First-principles data

crystal & system & method & q$_{Bader}$ of the reacting Ti atom at the transition state [e] & q$_{Bader}$ of the reacting N atom at the transition state [e] & q$_{Bader}$ of the reacting C atom at the transition state [e] & q$_{Bader}$ of the reacting H atom at the transition state [e] \\
\hline
clean TiN(100) & reaction SiH3(nBu) → C4H11Si* + H* (by C-H scission, with the H going to the surface's N; SiH3(nBu) = butylsilane), lateral cell area: 1.16 nm² & r2SCAN+rVV10 & 1.84 & -1.73 & -1.09 & 0.31 \\